At the GGA-PBE level, a neutral carbon antisite on the mercury site in tetragonal Ti2HgC2 (space group No. 99) (40-atom cell) shows a mean outward shift of the defect site's first shell of neighbours of -0.390 Å and a largest shift of a host atom of 0.390 Å. According to GGA-PBE, a neutral germanium monovacancy in rutile GeO2 (space group No. 136) (under -2% of biaxial strain in the (001) plane, 24-atom cell) has a mean outward shift of the defect site's first shell of neighbours of 0.071 Å and a largest shift of a host atom of 0.092 Å. At the r²SCAN level, a neutral carbon antisite on the tungsten site in rhombohedral WSiC2 (space group No. 160) (28-atom cell) shows a mean outward shift of the defect site's first shell of neighbours of -0.232 Å and a largest shift of a host atom of 0.344 Å. According to GGA-PBEsol, a neutral yttrium antisite on the indium site (site 1 of 2) in trigonal Y3ScIn4Al4N12 (space group No. 156) (24-atom cell) has a mean outward shift of the defect site's first shell of neighbours of 0.028 Å and a largest shift of a host atom of 0.080 Å. According to GGA-PBEsol, a neutral O vacancy (site 3 of 6) in CdZn2O3 (space group P3m1) (36-atom cell) has a mean outward shift of the defect site's first shell of neighbours of -0.241 Å and a largest shift of a host atom of 0.302 Å. According to r²SCAN, a neutral zirconium monovacancy in perovskite BaZrS3 (40-atom cell) has a mean outward shift of the defect site's first shell of neighbours of -0.268 Å and a largest shift of a host atom of 1.881 Å. According to GGA-PBE, a neutral Zr-on-Ni antisite in ZrNi2 (space group Fd-3m) (24-atom cell) has a mean outward shift of the defect site's first shell of neighbours of 0.055 Å and a largest shift of a host atom of 0.148 Å. At the GGA-PBE level, a neutral iodine monovacancy in rhombohedral CsRbI2 (space group No. 166) (28-atom cell) shows a mean outward shift of the defect site's first shell of neighbours of 0.015 Å and a largest shift of a host atom of 0.028 Å. At the GGA-PBE level, a neutral hafnium monovacancy in trigonal Hf2TiC3 (space group No. 164) (24-atom cell) shows a mean outward shift of the defect site's first shell of neighbours of 0.081 Å and a largest shift of a host atom of 0.086 Å. According to GGA-PBEsol, a neutral As vacancy (site 4 of 6) in AlB5As6 (space group Pm) (24-atom cell) has a mean outward shift of the defect site's first shell of neighbours of -0.557 Å and a largest shift of a host atom of 2.213 Å. At the r²SCAN level, a neutral nitrogen monovacancy in rhombohedral HfNbCN (space group No. 160) (28-atom cell) shows a mean outward shift of the defect site's first shell of neighbours of 0.057 Å and a largest shift of a host atom of 0.076 Å. At the GGA-PBE level, a neutral cesium monovacancy in tetragonal Cs2HgO2 (space group No. 139) (under -2% of biaxial strain in the (001) plane, 25-atom cell) shows a mean outward shift of the defect site's first shell of neighbours of 0.256 Å and a largest shift of a host atom of 0.267 Å. At the GGA-PBE level, a neutral Cl vacancy in tetragonal YOCl (space group P4/nmm) (24-atom cell) shows a mean outward shift of the defect site's first shell of neighbours of -0.037 Å and a largest shift of a host atom of 0.178 Å. According to GGA-PBE, a neutral Ga vacancy (site 3 of 4) in Ga2AlAsSb2 (space group Cm) (36-atom cell) has a mean outward shift of the defect site's first shell of neighbours of -0.285 Å and a largest shift of a host atom of 0.365 Å. At the GGA-PBE level, a neutral gallium monovacancy in wurtzite GaN (36-atom cell) shows a mean outward shift of the defect site's first shell of neighbours of 0.199 Å and a largest shift of a host atom of 0.227 Å. At the GGA-PBE level, a neutral Ni-on-Si antisite in ScNi2Si2 (space group I4/mmm) (25-atom cell) shows a mean outward shift of the defect site's first shell of neighbours of -0.002 Å and a largest shift of a host atom of 0.041 Å. At the GGA-PBE level, a neutral indium monovacancy (site 2 of 2) in trigonal In2GaAs3 (space group No. 156) (24-atom cell) shows a mean outward shift of the defect site's first shell of neighbours of -0.321 Å and a largest shift of a host atom of 0.326 Å. At the PBE+D3(BJ) level, a neutral sulfur monovacancy in Janus SnSSe (space group No. 156) (27-atom cell) shows a mean outward shift of the defect site's first shell of neighbours of 0.073 Å and a largest shift of a host atom of 0.789 Å. At the GGA-PBE level, a neutral arsenic antisite on the gallium site in rhombohedral InGaNAs (space group No. 160) (28-atom cell) (remark: doubtful: the result may have an error that comes from the set-up or the analysis) shows a mean outward shift of the defect site's first shell of neighbours of -0.009 Å. According to GGA-PBEsol, a neutral magnesium monovacancy in rhombohedral SrMgSe2 (space group No. 166) (under -1.5% of biaxial strain in the (0001) plane ({111} on the underlying cubic axes), 28-atom cell) has a mean outward shift of the defect site's first shell of neighbours of 0.133 Å and a largest shift of a host atom of 0.150 Å. At the r²SCAN level, a neutral In vacancy (next to 1 As and 3 Sb) in In4GaAs2Sb3 (space group Cm) (30-atom cell) shows a mean outward shift of the defect site's first shell of neighbours of -0.458 Å and a largest shift of a host atom of 0.536 Å. According to GGA-PBEsol, a neutral tin antisite on the germanium site (site 2 of 2) in orthorhombic SnGe2SiO8 (space group No. 35) (24-atom cell) has a mean outward shift of the defect site's first shell of neighbours of 0.104 Å and a largest shift of a host atom of 0.126 Å. At the GGA-PBEsol level, a neutral lanthanum monovacancy in CaCu5-type LaNi5 (36-atom cell) shows a mean outward shift of the defect site's first shell of neighbours of -0.093 Å and a largest shift of a host atom of 0.326 Å. At the LDA level, a neutral bismuth monovacancy in cubic Sr4Bi3 (space group No. 220) (28-atom cell) shows a mean outward shift of the defect site's first shell of neighbours of 0.197 Å and a largest shift of a host atom of 0.277 Å.